According to r2SCAN+rVV10, Cs2Cu2HfSe4 in C222, orthorhombic has a volume of 27.9 Å³/atom.
At the r2SCAN+U+rVV10 level, MnBr4 in P2/c, monoclinic shows a nearest neighbours (Mn–Br) of 2.41 Å.
According to r2SCAN, PbBe2(BO3)2 in P-1, triclinic has a distance to the next valence band of 0.76 eV.
At the r2SCAN level, Fe4Pt5Au in P4/mmm, tetragonal shows a magnetisation of 1.18 T and a spin polarisation at Fermi level of -54 %.
At the r2SCAN level, CoNi3Rh2 in C2/m, monoclinic shows a calculated band gap of 0.00 eV.
At the r2SCAN level, MgMn3Rh4 in Pmmm, orthorhombic shows a states at the Fermi level of 0.73 per eV per atom.
At the r2SCAN level, Na4Ce3YS8 in R-3m, rhombohedral shows an energy of formation of -2.10 eV/atom.
According to r2SCAN, Mg4Pd3Ag in R-3m, rhombohedral has an electrons per atom (filled shells, Pd 4d) of 9.7, a band centre from the Fermi level (filled shells, Pd 4d) of -3.12 eV, an electrons per atom (filled shells, Ag 4d) of 9.9 and a band centre from the Fermi level (filled shells, Ag 4d) of -5.56 eV.
According to r2SCAN, Sc3MgNi in P21/m has a volume of 21.7 Å³/atom.
According to r2SCAN+rVV10, Sr2RhP in R3m, rhombohedral has a permittivity at 633 nm (ε1) of -1.2 and a permittivity at 633 nm (ε2) of 5.2.
At the r2SCAN+rVV10 level, Y6MnAs2 in P-62m, hexagonal shows an energy of formation of -0.78 eV/atom.
At the HSE06 level, NH4V3O7 in P-1, triclinic shows a calculated band gap of 2.19 eV.
According to r2SCAN, Cu2ZnInSe4 in I-42m, tetragonal has a plasma frequency of 2.80 eV, a rms Fermi velocity of 3.64 ×10⁵ m/s, a resistivity times mean free path of 24.7 ×10⁻¹⁶ Ω m², a lowest plasma frequency of 2.56 eV, a highest plasma frequency of 2.91 eV and a resistivity times mean free path along best axis of 23.7 ×10⁻¹⁶ Ω m².
According to r2SCAN+U, CsMnNpCl6 in Imma, orthorhombic has a net moment of 0.00 μB/atom.
According to r2SCAN, Ti6CoNi5 in C2/m, monoclinic has a states at the Fermi level per eV per atom of its element (Ti 3d) of 0.78, a states at the Fermi level per eV per atom of its element (Co 3d) of 0.36 and a states at the Fermi level per eV per atom of its element (Ni 3d) of 0.48.
At the r2SCAN level, LaCu5 in F-43m, cubic shows a reflectance (450 nm) of 49 %, a reflectance (550 nm) of 57 %, a reflectance (633 nm) of 56 % and a reflectance (650 nm) of 56 %.
At the r2SCAN+rVV10 level, BaPtAuSb2 in P2_1/m, monoclinic shows a volume of 25.2 Å³/atom.
At the r2SCAN level, ZnIn in Pm-3m, cubic shows a unscreened plasma energy of free electrons of 12.06 eV, a lowest plasmon of 11.42 eV, a plasmonic quality −ε1/ε2 at 633 nm of 9.0, a sunlight absorbed by an opaque piece of 3 %, a daylight through a 10 nm film of 16 % and a mean interband ε2 from 800 to 2500 nm of 44.
According to r2SCAN+rVV10, Ba8AgAs5 in I-4, tetragonal has a bulk modulus of 31 GPa.
At the r2SCAN with spin–orbit coupling level, NaBeInCl4 in P2_1/m, monoclinic shows a valence spin splitting of 0.00 meV, a valence spin splitting coefficient α of 0.00 eV Å, a conduction spin splitting of 0.00 meV and a conduction spin splitting coefficient α of 0.00 eV Å.
At the r2SCAN+U level, MnAl2TeO8 in Cmmm, orthorhombic shows a hole mass (along a) of 1.3 m_e, a hole mass (along b) of 1.8 m_e and a hole mass (along c) of 2.3 m_e.
According to r2SCAN, Ni4AuAl5 in P4/mmm, tetragonal has a plasma frequency of 6.58 eV, a rms Fermi velocity of 7.97 ×10⁵ m/s, a resistivity times mean free path of 9.31 ×10⁻¹⁶ Ω m², a lowest plasma frequency of 5.79 eV, a highest plasma frequency of 6.94 eV and a resistivity times mean free path along best axis of 8.44 ×10⁻¹⁶ Ω m².
According to r2SCAN+rVV10, C11H11BrN2O2S in P-1, triclinic has a mean electron mass of 5.90 m_e.
At the r2SCAN level, Y10Ta4O25 in Pm, monoclinic shows an energy of formation of -3.65 eV/atom.